Simulation summary

Calculations on β-CdP2 [P43212, tetragonal] with r²SCAN yield a vibrational free energy at 50 K of 43 meV atom⁻¹, a vibrational free energy at 100 K of 39 meV atom⁻¹, a vibrational free energy at 200 K of 23 meV atom⁻¹, a vibrational free energy at 298 K of -3 meV atom⁻¹, a vibrational free energy at 600 K of -124 meV atom⁻¹ and a vibrational free energy at 1000 K of -341 meV atom⁻¹.

With r²SCAN, we obtain for CuMnSbS4 [Imma] a vibrational free energy at 50 K of 34 meV atom⁻¹, a vibrational free energy at 100 K of 31 meV atom⁻¹, a vibrational free energy at 200 K of 13 meV atom⁻¹, a vibrational free energy at 298 K of -14 meV atom⁻¹, a vibrational free energy at 600 K of -142 meV atom⁻¹ and a vibrational free energy at 1000 K of -370 meV atom⁻¹.

Calculations on AgZr2(PO4)3 [R-3c] with r²SCAN yield a vibrational free energy at 50 K of 86 meV atom⁻¹, a vibrational free energy at 100 K of 84 meV atom⁻¹, a vibrational free energy at 200 K of 73 meV atom⁻¹, a vibrational free energy at 298 K of 55 meV atom⁻¹, a vibrational free energy at 600 K of -30 meV atom⁻¹ and a vibrational free energy at 1000 K of -195 meV atom⁻¹.

Calculations on Sr6Se5S [C2/m, monoclinic] with r²SCAN+rVV10 yield a vibrational free energy at 50 K of 23 meV atom⁻¹, a vibrational free energy at 100 K of 18 meV atom⁻¹, a vibrational free energy at 200 K of -6 meV atom⁻¹, a vibrational free energy at 298 K of -41 meV atom⁻¹, a vibrational free energy at 600 K of -193 meV atom⁻¹ and a vibrational free energy at 1000 K of -454 meV atom⁻¹.

With r²SCAN+rVV10, we obtain for CuInTe2 [I-42d] a vibrational free energy at 50 K of 20 meV atom⁻¹, a vibrational free energy at 100 K of 14 meV atom⁻¹, a vibrational free energy at 200 K of -14 meV atom⁻¹, a vibrational free energy at 298 K of -53 meV atom⁻¹, a vibrational free energy at 600 K of -218 meV atom⁻¹ and a vibrational free energy at 1000 K of -495 meV atom⁻¹.

With r²SCAN, we obtain for Ag6TeO6 [R-3] a vibrational free energy at 50 K of 45 meV atom⁻¹, a vibrational free energy at 100 K of 40 meV atom⁻¹, a vibrational free energy at 200 K of 21 meV atom⁻¹, a vibrational free energy at 298 K of -8 meV atom⁻¹, a vibrational free energy at 600 K of -135 meV atom⁻¹ and a vibrational free energy at 1000 K of -361 meV atom⁻¹.

Calculations on Yb2O2(CN2) [P-3m1] with r²SCAN yield a vibrational free energy at 50 K of 83 meV atom⁻¹, a vibrational free energy at 100 K of 82 meV atom⁻¹, a vibrational free energy at 200 K of 72 meV atom⁻¹, a vibrational free energy at 298 K of 55 meV atom⁻¹, a vibrational free energy at 600 K of -32 meV atom⁻¹ and a vibrational free energy at 1000 K of -200 meV atom⁻¹.

Calculations on NiZrTeO6 [P-31c, trigonal] with r²SCAN+U yield a vibrational free energy at 50 K of 70 meV atom⁻¹, a vibrational free energy at 100 K of 69 meV atom⁻¹, a vibrational free energy at 200 K of 60 meV atom⁻¹, a vibrational free energy at 298 K of 45 meV atom⁻¹, a vibrational free energy at 600 K of -38 meV atom⁻¹ and a vibrational free energy at 1000 K of -202 meV atom⁻¹.

Calculations on ScV3O9 [C2/c, monoclinic] with r²SCAN yield a vibrational free energy at 50 K of 75 meV atom⁻¹, a vibrational free energy at 100 K of 73 meV atom⁻¹, a vibrational free energy at 200 K of 62 meV atom⁻¹, a vibrational free energy at 298 K of 44 meV atom⁻¹, a vibrational free energy at 600 K of -46 meV atom⁻¹ and a vibrational free energy at 1000 K of -218 meV atom⁻¹.

With r²SCAN, we obtain for CuCrGeS4 [Imma, orthorhombic] a vibrational free energy at 50 K of 44 meV atom⁻¹, a vibrational free energy at 100 K of 42 meV atom⁻¹, a vibrational free energy at 200 K of 29 meV atom⁻¹, a vibrational free energy at 298 K of 7 meV atom⁻¹, a vibrational free energy at 600 K of -101 meV atom⁻¹ and a vibrational free energy at 1000 K of -304 meV atom⁻¹.

Calculations on HfVO4 [P2/c, monoclinic] with r²SCAN+U yield a vibrational free energy at 50 K of 73 meV atom⁻¹, a vibrational free energy at 100 K of 72 meV atom⁻¹, a vibrational free energy at 200 K of 65 meV atom⁻¹, a vibrational free energy at 298 K of 52 meV atom⁻¹, a vibrational free energy at 600 K of -25 meV atom⁻¹ and a vibrational free energy at 1000 K of -182 meV atom⁻¹.

With r²SCAN, we obtain for A-type Eu2O3 [P-3m1] a vibrational free energy at 50 K of 49 meV atom⁻¹, a vibrational free energy at 100 K of 47 meV atom⁻¹, a vibrational free energy at 200 K of 34 meV atom⁻¹, a vibrational free energy at 298 K of 12 meV atom⁻¹, a vibrational free energy at 600 K of -95 meV atom⁻¹ and a vibrational free energy at 1000 K of -294 meV atom⁻¹.

Calculations on Au2SbF8 [C2/m, monoclinic] with r²SCAN+rVV10 yield a vibrational free energy at 50 K of 49 meV atom⁻¹, a vibrational free energy at 100 K of 45 meV atom⁻¹, a vibrational free energy at 200 K of 27 meV atom⁻¹, a vibrational free energy at 298 K of 0.0 meV atom⁻¹, a vibrational free energy at 600 K of -120 meV atom⁻¹ and a vibrational free energy at 1000 K of -336 meV atom⁻¹.

Calculations on Ni8Ge [I4/mmm, tetragonal] with r²SCAN yield a vibrational free energy at 50 K of 37 meV atom⁻¹, a vibrational free energy at 100 K of 35 meV atom⁻¹, a vibrational free energy at 200 K of 22 meV atom⁻¹, a vibrational free energy at 298 K of -2 meV atom⁻¹, a vibrational free energy at 600 K of -118 meV atom⁻¹ and a vibrational free energy at 1000 K of -331 meV atom⁻¹.

Calculations on defect chalcopyrite CdAl2Se4 [I-4] with r²SCAN+rVV10 yield a vibrational free energy at 50 K of 34 meV atom⁻¹, a vibrational free energy at 100 K of 30 meV atom⁻¹, a vibrational free energy at 200 K of 10 meV atom⁻¹, a vibrational free energy at 298 K of -21 meV atom⁻¹, a vibrational free energy at 600 K of -156 meV atom⁻¹ and a vibrational free energy at 1000 K of -393 meV atom⁻¹.

With r²SCAN+rVV10, we obtain for Mg4MnTe4S [I-4, tetragonal] a vibrational free energy at 50 K of 30 meV atom⁻¹, a vibrational free energy at 100 K of 25 meV atom⁻¹, a vibrational free energy at 200 K of 3 meV atom⁻¹, a vibrational free energy at 298 K of -29 meV atom⁻¹, a vibrational free energy at 600 K of -171 meV atom⁻¹ and a vibrational free energy at 1000 K of -419 meV atom⁻¹.

Calculations on ZrCl3 [C2/m, monoclinic] with r²SCAN+rVV10 yield a vibrational free energy at 50 K of 34 meV atom⁻¹, a vibrational free energy at 100 K of 30 meV atom⁻¹, a vibrational free energy at 200 K of 11 meV atom⁻¹, a vibrational free energy at 298 K of -18 meV atom⁻¹, a vibrational free energy at 600 K of -149 meV atom⁻¹ and a vibrational free energy at 1000 K of -383 meV atom⁻¹.

With r²SCAN, we obtain for LaPt2B [P6222, hexagonal] a vibrational free energy at 50 K of 36 meV atom⁻¹, a vibrational free energy at 100 K of 30 meV atom⁻¹, a vibrational free energy at 200 K of 7 meV atom⁻¹, a vibrational free energy at 298 K of -27 meV atom⁻¹, a vibrational free energy at 600 K of -170 meV atom⁻¹ and a vibrational free energy at 1000 K of -418 meV atom⁻¹.

Calculations on NiSO4 [P21/m, monoclinic] with r²SCAN+U+rVV10 yield a vibrational free energy at 50 K of 92 meV atom⁻¹, a vibrational free energy at 100 K of 91 meV atom⁻¹, a vibrational free energy at 200 K of 83 meV atom⁻¹, a vibrational free energy at 298 K of 70 meV atom⁻¹, a vibrational free energy at 600 K of -4 meV atom⁻¹ and a vibrational free energy at 1000 K of -152 meV atom⁻¹.

Calculations on Sr2Cr3O8 [P-1] with r²SCAN+U yield a vibrational free energy at 50 K of 68 meV atom⁻¹, a vibrational free energy at 100 K of 67 meV atom⁻¹, a vibrational free energy at 200 K of 59 meV atom⁻¹, a vibrational free energy at 298 K of 44 meV atom⁻¹, a vibrational free energy at 600 K of -38 meV atom⁻¹ and a vibrational free energy at 1000 K of -202 meV atom⁻¹.

With r²SCAN, we obtain for Zr3AlC [Cmcm] a vibrational free energy at 50 K of 47 meV atom⁻¹, a vibrational free energy at 100 K of 45 meV atom⁻¹, a vibrational free energy at 200 K of 32 meV atom⁻¹, a vibrational free energy at 298 K of 11 meV atom⁻¹, a vibrational free energy at 600 K of -96 meV atom⁻¹ and a vibrational free energy at 1000 K of -296 meV atom⁻¹.

Calculations on LaBS3 [P21/m, monoclinic] with r²SCAN yield a vibrational free energy at 50 K of 53 meV atom⁻¹, a vibrational free energy at 100 K of 50 meV atom⁻¹, a vibrational free energy at 200 K of 33 meV atom⁻¹, a vibrational free energy at 298 K of 8 meV atom⁻¹, a vibrational free energy at 600 K of -108 meV atom⁻¹ and a vibrational free energy at 1000 K of -317 meV atom⁻¹.

Calculations on LaSnF7 [P21/c, monoclinic] with r²SCAN yield a vibrational free energy at 50 K of 47 meV atom⁻¹, a vibrational free energy at 100 K of 44 meV atom⁻¹, a vibrational free energy at 200 K of 30 meV atom⁻¹, a vibrational free energy at 298 K of 6 meV atom⁻¹, a vibrational free energy at 600 K of -107 meV atom⁻¹ and a vibrational free energy at 1000 K of -314 meV atom⁻¹.

Calculations on Y2Zr2N3 [C2/m, monoclinic] with r²SCAN yield a vibrational free energy at 50 K of 54 meV atom⁻¹, a vibrational free energy at 100 K of 53 meV atom⁻¹, a vibrational free energy at 200 K of 43 meV atom⁻¹, a vibrational free energy at 298 K of 25 meV atom⁻¹, a vibrational free energy at 600 K of -70 meV atom⁻¹ and a vibrational free energy at 1000 K of -253 meV atom⁻¹.